First-principles data

formula; space group; functional; V/N [Å^3/atom]
Cd3ZnSSe3; P3m1; PBEsol; 26